First-principles data

crystal & space group & system & method & result \\
\hline
TiMo4 & C2/m & +3% biaxial strain in the (010) plane & r²SCAN & longest distance from Ti to its first shell of neighbours 2.859 Å; strain normal to the (010) plane -2.821 % \\
Li2SiSe3 & Cc, No. 9 & - & LDA & formation energy -0.89 eV per atom \\
TaNb2Mo3 & P4/mmm & - & r²SCAN & density of states within about 0.4 eV of the Fermi level 0.699 states/eV per atom \\
LuAuO2 & R-3m & - & HSE06 & lattice constant a 3.483 Å; lattice constant c 18.19 Å; density 10.53 g/cm³; mean distance to the nearest neighbour 2.081 Å \\
K2MnS2 & Ibam & +1.5% uniaxial strain along [100] & PBEsol & mean electron effective mass 3.83 electron masses \\
Zn7Ni & Fm-3m, No. 225 & - & PBEsol & density 8.179 g/cm³; mean distance to the nearest neighbour 2.646 Å; lattice constant a 7.485 Å; mean distance from the Zn site to its 12 nearest neighbours 2.646 Å \\
UCuSb & P6_3/mmc, No. 194 & - & MACE-MPA-0 (machine-learned potential) & formation energy -0.10 eV per atom \\
Mn2CoInN & P4/mmm, No. 123 & - & SevenNet-l3i5 (machine-learned potential) & bulk modulus 169 GPa \\
Ag3InSn3Bi & Pmm2, No. 25 & at 4.5 GPa & PBEsol & density of states within about 0.2 eV of the Fermi level 0.340 states/eV per atom \\
Li3BrI2 & Imm2, No. 44 & - & r²SCAN & formation energy -1.63 eV per atom \\
V5Fe & Cmmm & - & r²SCAN+rVV10 & volume 12.4 Å³ per atom \\
Cd5SnSe4Te2 & Pmm2, No. 25 & - & BLYP & density of states within about 0.4 eV of the Fermi level 0.303 states/eV per atom \\
Ge6SnTe8 & R-3 & - & rev-vdW-DF2 & formation energy -0.03 eV per atom \\
LaNiAs2 & P4/nmm, No. 129 & +2% biaxial strain in the (001) plane & PET-MAD-S 1.6 (machine-learned potential) & energy relative to the unstrained cell 4.359 meV/atom; mean in-plane stress, positive in tension 1.678 GPa \\
Ca2MgMoO6 & P-1, No. 2 & on the lattice of Sr2MgMoO6 & PBEsol & computed band gap 2.27 eV \\
Ti2NbB4 & Immm & - & LDA & density of states within about 0.2 eV of the Fermi level 0.306 states/eV per atom \\